Computed values

Mg4ZnO5(110) in C2/m, 11.3 Å film / PBE / theoretical band gap 1.72 eV